Computed values

compound  case  theory  remark  calculated C p in-gap level position (minority spin, mean) relative to the valence band maximum [eV]  calculated onset of the minority-spin C p-derived gap state above the VBM [eV]  calculated highest energy of the minority-spin C p-like gap state above the top of the valence band [eV]  occupancy of the minority-spin in-gap C p level [%]  fraction on the carbon atom of the minority-spin C p level in the gap [%]
InAlP2 (P-4m2) with C on 12.5% of the In sites (1.4×10²¹ cm⁻³)  ordered alloy, periodic array of neutral dopants, at the undoped r2SCAN lattice, site symmetry m, no spin-orbit coupling  HSE06 on r2SCAN geometries  not checked against measurements; another form is close in energy, and other methods may prefer it  1.71  1.65  1.74  0.0  33